r2SCAN gives PbSi$_{7}$P$_{10}$ (P1) a band center ε_3p − E$_{VBM}$ of occupied P states of -3.04 eV. r²SCAN+U shifted to the HSE06 gap predicts that CaMo$_{2}$O$_{4}$ (Cm) has a zero-frequency electronic refractive index of 2.23, a high-frequency dielectric constant of 4.99, a n(589 nm) of 2.33, a Δn(λ → ∞) of 0.020, a Δn(589 nm) of 0.036 and a photon energy at which the direct absorption coefficient reaches 1 μm⁻¹ of 2.62 eV. r²SCAN shifted to the HSE06 gap gives Cu$_{3}$P$_{11}$ (Cm) a zero-frequency electronic refractive index of 3.42, a high-frequency dielectric constant of 11.7, a n(589 nm) of 4.16, a Δn(λ → ∞) of 0.026, a Δn(589 nm) of 0.075 and a photon energy at which the direct absorption coefficient reaches 1 μm⁻¹ of 1.89 eV. r²SCAN+rVV10 predicts that NbSe$_{2}$Br$_{2}$ (C2/m) has a Br quadrupolar coupling constant C$_{Q}$ (absolute value) of 194 MHz and a maximum bromine nuclear quadrupole resonance (NQR) frequency of 108 MHz. r2SCAN predicts that Ba$_{6}$RhAg$_{2}$ (P2$_{1}$/c) has a magnetic moment per atom of 0.0 μB/atom. r2SCAN gives Hf$_{2}$MnGa$_{6}$ (C2/m) a D(E$_{F}$) of 0.34 per eV per atom. r²SCAN+U gives LiMoO$_{2}$ (C2/m) a per-atom electron population of the occupied Mo(4d) states of 4.2, a band center ε_4d − E$_{VBM}$ of occupied Mo states of -3.02 eV, a per-atom electron population of the occupied O(2p) states of 5.1 and a band center ε_2p − E$_{VBM}$ of occupied O states of -3.97 eV. r2SCAN predicts that La3ScIn4 (P4/mmm) has a principal EFG component V$_{zz}$ at the Sc site of 0.84 ×10²¹ V/m², an asymmetry parameter η of the Sc EFG tensor of 0.00, a Sc quadrupolar coupling constant C$_{Q}$ (absolute value) of 4.45 MHz and a maximum scandium nuclear quadrupole resonance (NQR) frequency of 0.953 MHz.